Calculated properties

When As2SeTe2 in R-3m is calculated with rVV10 (remark: without LO-TO splitting), the top zone-centre optical mode is 203 cm⁻¹.
When hexagonal CaCo3CuB in P6/mmm is calculated with r²SCAN, the magnetization M is 0.5 μ_B/atom.
When Pd5SnPb in P4/mmm (+1% uniaxial strain along [001]) is calculated with r²SCAN, the mean strain normal to the load axis is -0.396 %.
We ran HSE06 on tetragonal Ca2CdPt4Ge3 in P-4m2 and found that its electronic density of states near the Fermi level (within about 0.2 eV) is 0.392 states/eV per atom.
When rhombohedral Al7PAs2Sb4 in R3m is calculated with GW (G₀W₀@PBEsol), the calculated bandgap is 1.1 eV.
When MoRu3Ni2 in Amm2 (+1% uniaxial strain along [100]) is calculated with r²SCAN, the V/N is 13 Å³/atom.
When Fe3Ga (Fm-3m) is measured, the ordered moment is 1.5 μB (for Fe, 298 K, site A). We ran MVS on L12 Fe3Ga in Pm-3m and found that its electronic density of states near the Fermi level (within about 0.2 eV) is 0.550 states/eV per atom, its mean magnitude of the group velocity on the Fermi surface is 3.264 10⁵ m/s, its spin polarization P close to the Fermi level is -39.67 % and its maximum local spin moment is 2.646 μB.
We ran PBEsol on hexagonal ordered W0.8Mo0.2N in P-6m2 ((11-20) biaxial strain, ε = -1.5%) and found that its V/N is 10 Å³/atom.
When monoclinic Mn3Pt7 in C2/m (uniaxial strain ∥ [010]: -1%) is calculated with PET-OMat-S (machine-learned potential), the elastic strain energy is 0.631 meV atom⁻¹ and the uniaxial stress σ (positive in tension) is -1.286 GPa.
We ran PBEsol on tetragonal uranium nitride chloride in P4/nmm and found that its magnetization M is 0.7 μ_B/atom.
We ran RS-DDH on S in P3221 (+1.5% uniaxial strain along [0001], other dimensions held) and found that its calculated minimum direct band gap is 3.757 eV.
We ran r²SCAN on rhombohedral GdTlS2 in R-3m and found that its magnetization M is 1.8 μ_B/atom.